{"formula": "Al₁₂Mo", "sg": "Im3̄, no. 204", "xc": "BEEF-vdW", "density of states within about 0.4 eV of the Fermi energy [states/eV per atom]": 0.348}
{"formula": "Ga₆Ti₁₀N", "sg": "P3̄1m, no. 162", "case": "Al-for-Ga substitution, 8.33% Al doping", "xc": "r²SCAN+SOC", "density of states within about 0.4 eV of the Fermi energy [states/eV per atom]": 0.850}
{"formula": "Cu₃Ag₃Co₂", "sg": "C2/m, no. 12", "xc": "HSE12", "density of states within about 0.4 eV of the Fermi energy [states/eV per atom]": 0.222, "spin polarization P close to the Fermi level [%]": -8.86, "largest single-site spin moment (m_max) [μ_B]": 1.986}
{"formula": "CoCr₇Mo₂Sc₂", "sg": "Pm, no. 6", "case": "distant pair", "xc": "HSEsol", "density of states within about 0.4 eV of the Fermi energy [states/eV per atom]": 0.627}
{"formula": "AgCaF₄", "sg": "I4/mcm, no. 140", "xc": "r2SCAN meta-GGA", "density of states within about 0.4 eV of the Fermi energy [states/eV per atom]": 0.443}
{"formula": "Os₅CrV₆", "sg": "Immm, no. 71", "xc": "r²SCAN+rVV10", "density of states within about 0.4 eV of the Fermi energy [states/eV per atom]": 0.975}
{"formula": "Pt₁₀GeSi₄", "sg": "C2/m, no. 12", "case": "Cu-for-Pt substitution (next to 1 Ge, 6 Pt and 3 Si), 5% Cu doping", "xc": "r²SCAN+SOC", "density of states within about 0.4 eV of the Fermi energy [states/eV per atom]": 0.257}
{"formula": "Cu₄Sr₂AsSb₃", "sg": "P4̄m2, no. 115", "case": "neutral Sb-on-Cu antisite defect (site 2 of 3), 30-atom host supercell", "xc": "HSEsol", "density of states within about 0.4 eV of the Fermi energy [states/eV per atom]": 0.212}
{"formula": "Ti3Pd4", "sg": "R-3", "case": "neutral Ti-on-Pd antisite (14-fold site), 28-atom cell", "xc": "HSE06 hybrid DFT", "density of states within about 0.4 eV of the Fermi energy [states/eV per atom]": 0.645}
{"formula": "RuV₃", "sg": "Cmcm, no. 63", "case": "Ta-for-vanadium substitution (site 1 of 2), 8.33% Ta doping", "xc": "r²SCAN+SOC", "density of states within about 0.4 eV of the Fermi energy [states/eV per atom]": 0.662}
{"formula": "GaZnRu₂Sc₄", "sg": "R3̄m, no. 166", "case": "Sn-for-Zn substitution, substitution level 1/4", "xc": "DFT (PBEsol)", "density of states within about 0.4 eV of the Fermi energy [states/eV per atom]": 0.542}
{"formula": "TaNb2MoGe8", "sg": "Pm", "case": "neutral Ge vacancy (site 6 of 8), 24-atom cell", "xc": "DFT (PBEsol)", "density of states within about 0.4 eV of the Fermi energy [states/eV per atom]": 0.547}
{"formula": "Cu₅Pd₄", "sg": "Immm, no. 71", "xc": "DFT-LDA", "density of states within about 0.4 eV of the Fermi energy [states/eV per atom]": 0.625}
{"formula": "Mo₂LaSi₂C", "sg": "P4/mmm, no. 123", "case": "Sn-for-Si substitution, substitution level 1/8", "xc": "WC", "density of states within about 0.4 eV of the Fermi energy [states/eV per atom]": 0.548}
{"formula": "SnZr₄", "sg": "Imma, no. 74", "case": "Y-for-Zr substitution (11-fold site), 6.25% Y doping", "xc": "r2SCAN meta-GGA", "density of states within about 0.4 eV of the Fermi energy [states/eV per atom]": 1.058}
{"formula": "GaMnGe", "sg": "I4/mmm, no. 139", "case": "neutral interstitial Mn, 30-atom host supercell", "xc": "DFT (PBEsol)", "density of states within about 0.4 eV of the Fermi energy [states/eV per atom]": 0.624, "spin polarization P close to the Fermi level [%]": -46.02, "M_tot per cell [μ_B]": 16.61, "largest single-site spin moment (m_max) [μ_B]": 1.798}